rhombohedral Cd2Hg2STe3 (R3m); MACE-MPA-0 (machine-learned potential); volume: 34 Å³ per atom
Cs2NaTaSe4 (I-42m); SCAN; volume: 35 Å³ per atom